DFT results

Sr2CuF6 (space group Pba2) / r2SCAN / valence-band effective DOS at 300 K: 8.6e+20 cm^-3 / energy separation to the next valence band of the same spin: 0.00 eV / energy offset to the valence-band maximum of the other spin channel: 0.47 eV